formula, symmetry, system, theory, remark, result, observed
CaMnAsH, "P4/nmm, no. 129", under 10 GPa pressure, DFT (r2SCAN), -, DOS within ~0.2 eV of E_F 0.346 states/eV per atom; spin polarization near the Fermi level -14.45 %; maximum atom-resolved spin moment 2.111 Bohr magnetons, -
WC-type vanadium carbide, -, -, PET-OMat-S (machine-learned potential), -, G_Hill 163.5 GPa; E_VRH 416.7 GPa; elastic tensor component C11 515.1 GPa; elastic tensor component C12 154.1 GPa; elastic tensor component C13 184.5 GPa; elastic tensor component C33 733.7 GPa, "VC (Fm-3m): shear modulus 157 GPa (298 K), Young's modulus 422 GPa"
CdAlInS2Te2, "C2, no. 5", -, DFT (PBEsol), -, formation enthalpy -0.55 eV per atom, -
intermetallic TiNb2Mo, "Immm, no. 71", -, hybrid DFT (HSE06), doubtful: it includes the strain energy of another functional's geometry, formation enthalpy -0.05 eV per atom, -
intermetallic Hf2Ir2Zn, "P4/mbm, no. 127", -, AM05, -, DOS within ~0.2 eV of E_F 0.693 states/eV per atom, -
Rh4Sb4SeS3, "R3, no. 146", "(0001) in-plane biaxial strain of +3%, no out-of-plane cell relaxation", hybrid DFT (HSE06), -, theoretical smallest valence-to-conduction band gap at the same k-point 1.730 eV; hole conductivity effective mass (directional harmonic mean) 0.352 mₑ; total energy per atom referenced to zero strain 30.28 meV atom⁻¹; average of the two in-plane principal stresses (tension taken as positive) 8.296 GPa, -
zinc titanium nitride (ZnTiN2), "I-42d, no. 122", -, DFT (PBEsol), -, hole conductivity effective mass (directional harmonic mean) 0.926 mₑ; G_Hill 57.83 GPa; E_VRH 156.0 GPa; elastic tensor component C11 219.3 GPa; elastic tensor component C12 140.9 GPa, -
ordered Ta0.125Nb0.875, "I4/mmm, no. 139", -, DFT (PBEsol), -, elastic tensor component C33 270.6 GPa; elastic tensor component C44 23.93 GPa; Voigt-Reuss-Hill Poisson ratio ν_VRH 0.411; longitudinal sound speed in the polycrystalline material 4.864 km/s; polycrystalline transverse sound velocity 1.888 km/s; θ_D^el 245.3 K, -
Mg3Hg2STe4, "R3m, no. 160", "+3% strain along [1-100], no Poisson relaxation", DFT (r2SCAN), -, total energy per atom referenced to zero strain 5.650 meV atom⁻¹; uniaxial stress (tension positive) 1.837 GPa, -
CoIn2SiO6, "R3, no. 146", -, hybrid DFT (HSE06), -, magnetic moment per atom 0.30 μB per atom, -
SrMg2Au2Al2, R-3m, -, hybrid DFT (HSE06), -, atomic volume 22.6 Å³/atom, -
Pb2Cd3SnSe6, P3m1, -, DFT (PBEsol), -, reflectance at 589 nm 53.44 %; n at 589 nm 4.890; optical extinction coefficient at a wavelength of 589 nm 2.705; n at 193 nm 1.233; optical extinction coefficient at a wavelength of 193 nm 1.552, -